dimolybdenum carbide (Mo2C) (P-31m) by r2SCAN => density 9.07 g/cm³, energy above competing phases 19 meV/atom, cohesive energy 6.41 eV/atom, states at Fermi level 0.64 per eV per atom [expt.: Mo2C (hexagonal, P63/mmc): density 8.9 g/cm³; Mo2C (β, hexagonal, P63/mmc): cohesive energy 7.18 eV per atom (atomization energy from thermochemical data at 298 K)]
magnesium selenite (MgSeO3) (Pnma) by HSE06 => calculated band gap 5.7 eV
TiSn2O6 (P42/mnm) by DD-RSH-CAM with spin-orbit coupling => calculated excess of the least direct gap over the band gap by DD-RSH-CAM 0.00 eV
Ca5Au3 (I4/mcm), (001) surface by r2SCAN => work function 3.1 eV